Computed values

monoclinic hafnium(IV) oxide (P2₁/c, #14), complex of a fluorine-for-oxygen substitution and an aluminum-for-hafnium substitution, charge +1, spin 1/2, on the O site with 3 Hf at a mean 2.08 Å, about C1 symmetry, nucleus: Hf with 7 O at 2.04 to 2.21 Å, 2.21 Å from the atom with the most spin / r2SCAN on HSE06 geometries (remark: a lower, rearranged state exists; the isotropic part lacks core polarization) / isotropic hyperfine coupling constant of ¹⁷⁷Hf -14.3 MHz / ¹⁷⁷Hf anisotropic hyperfine parameter b (A∥ = a + 2b) 0.54 MHz